First-principles data

HSE06 gives cubic CuIrPdSn (space group F4̄3m, no. 216) a theoretical bandgap energy of 0.0 eV.

r2SCAN predicts that tetragonal Ba₂O₄Rh (space group I4/mmm, no. 139) has a theoretical bandgap energy of 0.0 eV.

HSE06 predicts that monoclinic Br₃LiZn (space group P2₁/m, no. 11) has a theoretical bandgap energy of 4.7 eV.

HSE06 gives rhombohedral ordered Rb₀.₂₅Na₀.₇₅NO₃ (space group R32, no. 155) a theoretical bandgap energy of 5.0 eV.

HSE06 predicts that cubic O₆Sr₂TaW (space group Fm3̄m, no. 225) has a theoretical bandgap energy of 0.6 eV.

HSE06 gives monoclinic HfN₄PuSr₂ (space group P2/m, no. 10) a theoretical bandgap energy of 0.6 eV.

r2SCAN gives orthorhombic Ca₃Ge₃Pt₂ (space group Cmcm, no. 63) a theoretical bandgap energy of 0.0 eV.

HSE06 gives Cu2SnGeAs4 (space group I-4) a theoretical bandgap energy of 0.0 eV.

r2SCAN gives orthorhombic CaIn₄Ir (space group Cmcm, no. 63) a theoretical bandgap energy of 0.0 eV.

HSE06 predicts that Ca8Zn3CoSi8O28 (space group P-4) has a theoretical bandgap energy of 4.5 eV.

HSE06 predicts that PbMnGe2Cl8 (space group P-1) has a theoretical bandgap energy of 4.1 eV.

GW (G0W0 from HSE06) gives cubic ordered In₀.₇₅Ga₀.₂₅Sb (space group P4̄3m, no. 215) a theoretical bandgap energy of 0.4 eV.